According to ωB97M-V/SMD//B3LYP-D4, the intermediate in the aqueous cleavage of the Si-Cl bond of SiH3-Cl by acid hydrolysis with H3O⁺ (3 further explicit waters, etchant at 1 mol/L, associative path; at this point: adduct) has a Wiberg index of the scissile Si–Cl bond to the leaving group of 0.61, a charge of the central Si in Knizia's intrinsic atomic orbital scheme of 0.85 e, a partial charge on the leaving chlorine from intrinsic atomic orbital analysis of -0.56 e and a new-bond Si–O Wiberg index of 0.30.
According to ωB97M-V/SMD//B3LYP-D4, the fourth transition state in the aqueous cleavage of the Si-Cl bond of SiCl3-Cl by water (helped by HF) (3 further explicit waters, etchant at 1 mol/L, associative path; at this point: Si-Cl breaks) has a Wiberg index of the scissile Si–Cl bond to the leaving group of 0.41, a charge of the central Si in Knizia's intrinsic atomic orbital scheme of 1.31 e and a partial charge on the leaving chlorine from intrinsic atomic orbital analysis of -0.59 e.